We ran transition-state theory on HSE06-D3(BJ)//r2SCAN+rVV10 on Mo(CO)6 adsorbed on a full inhibitor layer of butyltrihydroxysilane (bound by Si(nBu)(OH)3 + NH2* → SiC4H11O3* + NH3; 3.4 per nm²), less one molecule per cell, on amorphous Si3N4 with surface densities of 4.3 NH2 and 4.3 NH per nm² (lateral cell area 1.16 nm², under 10 Pa of gas) (remark: not checked against measurements; one patch of a glass that a learned potential made; the reference layer relaxed to a lower form; the slab has a lower form; with estimated vibrations) and found that its log10 of the equilibrium fractional coverage by the intact molecule, ignoring reactions (250 °C) is -5.0.

When (cyclopentadienyl)tris(dimethylamido)hafnium adsorbed on a full inhibitor layer of pivalic acid (bound by tBuCOOH + OH* → C5H9O2* + H2O; 3.3 per nm²) on amorphous HfO2 surface bearing 6.7 OH groups per nm² (lateral cell area 1.19 nm², under 10 Pa of gas) is calculated with transition-state theory on r2SCAN+rVV10 (remark: not checked against measurements; one patch of a glass that a learned potential made; with estimated vibrations), the log10 of the equilibrium fractional coverage by the intact molecule, ignoring reactions (250 °C) is -9.7.

We ran transition-state theory on ωB97M-V//r2SCAN+rVV10 on SiH4 adsorbed on amorphous SiO2 with 4.1 OH per nm² (1.45 nm² cell, gas at 10 Pa) (remark: not checked against measurements; one patch of a glass that a learned potential made; the slab has a lower form) and found that its log10 of the equilibrium fractional coverage by the intact molecule, ignoring reactions (250 °C) is -7.1.

When 1,3-diisopropylimidazol-2-ylidene adsorbed on bare Ru(0001) (1.01 nm² cell, gas at 10 Pa) is calculated with transition-state theory on r2SCAN+rVV10 (remark: crowded by its periodic images), the log10 of the equilibrium fractional coverage by the intact molecule, ignoring reactions (250 °C) is 0.0.

We ran transition-state theory on r2SCAN+rVV10 on HfCl4 adsorbed on a full inhibitor layer of HCOOH (bound by HCOOH → CHO2* + ½ H2; 7.4 per nm²), less one molecule per cell, on pristine W(110) (lateral cell area 1.48 nm², under 10 Pa of gas) (remark: not checked against measurements; with estimated vibrations) and found that its log10 of the equilibrium fractional coverage by the intact molecule, ignoring reactions (250 °C) is 0.0.

When 1-hexyne adsorbed on amorphous Al2O3 surface bearing 7.2 OH groups per nm² (lateral cell area 1.11 nm², under 10 Pa of gas) is calculated with transition-state theory on ωB97M-V//r2SCAN+rVV10 (remark: not checked against measurements; includes a surface proton's move; one patch of a glass that a learned potential made; the slab has a lower form), the log10 of the equilibrium fractional coverage by the intact molecule, ignoring reactions (250 °C) is -4.9.

When Mo(CO)6 adsorbed on a full inhibitor layer of ethanol (bound by EtOH → C2H5O* + ½ H2; 5.9 per nm²) on pristine Mo(110) (lateral cell area 1.54 nm², under 10 Pa of gas) is calculated with transition-state theory on rev-vdW-DF2//r2SCAN+rVV10 (remark: not checked against measurements; with estimated vibrations), the log10 of the equilibrium fractional coverage by the intact molecule, ignoring reactions (250 °C) is -9.8.

When MoO2Cl2 adsorbed on a full inhibitor layer of (dimethylamino)trimethylsilane (bound by SiMe3(NMe2) + H* → SiC3H9* + C2H7N; 3.9 per nm²), less one molecule per cell, on amorphous Ta2O5 with 4.7 OH per nm² (1.27 nm² cell, gas at 10 Pa) is calculated with transition-state theory on r2SCAN+rVV10 (remark: not checked against measurements; one patch of a glass that a learned potential made; the slab has a lower form; with estimated vibrations), the log10 of the equilibrium fractional coverage by the intact molecule, ignoring reactions (400 °C) is -7.4.

When H2O adsorbed on a full inhibitor layer of 3-hexyne (bound by hexyne → C6H9* + ½ H2; 2.8 per nm²) on clean TiN(100) (lateral cell area 1.78 nm², under 10 Pa of gas) is calculated with transition-state theory on rev-vdW-DF2//r2SCAN+rVV10 (remark: r2SCAN+rVV10 missed its lab check on layers' densities and losses), the log10 of the equilibrium fractional coverage by the intact molecule, ignoring reactions (250 °C) is -3.3.

We ran transition-state theory on optB88-vdW//r2SCAN+rVV10 on MoCl5 adsorbed on a full inhibitor layer of (dimethylamino)trimethylsilane (bound by SiMe3(NMe2) + H* → SiC3H9* + C2H7N; 2.7 per nm²), less one molecule per cell, on amorphous WO3 with an OH density of 4.1 nm⁻², as a model of native W oxide (lateral cell area 1.46 nm², under 10 Pa of gas) (remark: not checked against measurements; one patch of a glass that a learned potential made; with estimated vibrations) and found that its log10 of the equilibrium fractional coverage by the intact molecule, ignoring reactions (400 °C) is -6.5.

We ran transition-state theory on r2SCAN+rVV10 on (tert-butyl)(dimethylamino)dimethylsilane adsorbed on pristine Cu(111) (lateral cell area 0.88 nm², under 10 Pa of gas) and found that its log10 of the equilibrium fractional coverage by the intact molecule, ignoring reactions (250 °C) is -5.0.

When tetrakis(dimethylamido)hafnium adsorbed on a full inhibitor layer of butanal (bound by butanal + H* → C4H9O*; 3.0 per nm²), less one molecule per cell, on hydroxylated monoclinic ZrO2(-111), with 4.5 bridging OH per nm² (1.33 nm² cell, gas at 10 Pa) is calculated with transition-state theory on ωB97M-V//r2SCAN+rVV10 (remark: not checked against measurements; with estimated vibrations), the log10 of the equilibrium fractional coverage by the intact molecule, ignoring reactions (250 °C) is 0.0.

When tricarbonyl(trimethylenemethane)ruthenium adsorbed on a full inhibitor layer of (dimethylamino)trimethylsilane (bound by SiMe3(NMe2) → SiC5H14N* + ½ H2; 1.8 per nm²) on bare Pt(111) (1.67 nm² cell, gas at 10 Pa) is calculated with transition-state theory on rev-vdW-DF2//r2SCAN+rVV10 (remark: not checked against measurements; it binds more strongly between the inhibitors; rates may be too high at low temperature; with estimated vibrations), the log10 of the equilibrium fractional coverage by the intact molecule, ignoring reactions (250 °C) is -10.3.

When tetrakis(dimethylamido)hafnium adsorbed on a full inhibitor layer of butanal (bound by butanal → C4H7O* + H*; 3.8 per nm²) on clean (001) surface of C54-type TiSi2 (lateral cell area 1.57 nm², under 10 Pa of gas) is calculated with transition-state theory on rev-vdW-DF2//r2SCAN+rVV10 (remark: not checked against measurements; the inhibitors move aside, over an unknown barrier; the slab has a lower form; with estimated vibrations), the log10 of the equilibrium fractional coverage by the intact molecule, ignoring reactions (250 °C) is -7.6.

We ran transition-state theory on r2SCAN+rVV10 on MoOCl4 adsorbed on a-Si2N2O (NH2: 1.7 nm⁻², OH: 3.4 nm⁻², NH: 3.4 nm⁻²) (lateral cell area 1.18 nm², under 10 Pa of gas) (remark: not checked against measurements; one patch of a glass that a learned potential made; the slab has a lower form) and found that its log10 of the equilibrium fractional coverage by the intact molecule, ignoring reactions (250 °C) is -3.1.

When (1-ethyl-1,4-cyclohexadiene)(ethylbenzene)ruthenium adsorbed on AlN(0001) with θ(NH2) = 0.75 and θ(NH3) = 0.25 per top-layer Al atom (lateral cell area 1.00 nm², under 10 Pa of gas) is calculated with transition-state theory on r2SCAN+rVV10 (remark: not checked against measurements; crowded by its periodic images; the polar slab has an unscreened field), the log10 of the equilibrium fractional coverage by the intact molecule, ignoring reactions (250 °C) is -6.3.